We ran RPBE ΔSCF on r2SCAN+rVV10 geometries on a surface Ni atom (bonded to 4 Si, and to Si of the adsorbate; level with the adsorbate-free surface's top heavy atom) beside reacted SiF2 (split into FSi (on Ni and Si) and F (on Si)) on bare NiSi (010) substrate (Pnma axes, b < a, c) (θ = 0.89 nm⁻²) (remark: its lab check passed, but had no case like this; the thin slab distorts; the surface is metastable, as it has a lower form; its calibration, in a metal, may not carry over; other products may be lower) and found that its Ni 2p3/2 binding energy (referenced to the Fermi level, calibrated to one measured line) is 853.30 eV.